{"compound": "gaseous GaBr2", "method": "PBE0-D3(BJ)", "Ga-Br distance (centre to ligand) [Å]": 2.308, "intrinsic atomic orbital charge on the central Ga [e]": 0.43, "Bader charge on the central Ga [e]": 0.96}